{"formula": "CsCl-type AuEr", "xc": "DFT-r2SCAN", "states at the Fermi level per eV per atom of its element (Er 5d)": 0.56, "states at the Fermi level per eV per atom of its element (Au 5d)": 0.073}
{"formula": "Ca3In7Pt4", "sg": "C2/m, monoclinic", "xc": "DFT-r2SCAN", "nearest neighbours (Pt–In) [Å]": 2.68, "nearest neighbours (Ca–Pt) [Å]": 3.17}